Simulation summary

KNb3O8 in Pmmn; hybrid DFT (HSE06); static dielectric constant: 15.8